DFT results

intermetallic BaAu₂GaSn [P4/nmm, #129] | r2SCAN meta-GGA | width of the energy range where the principal components of Re ε differ in sign 0.00 eV | mean imaginary part of the interband dielectric function from 800 to 2500 nm 29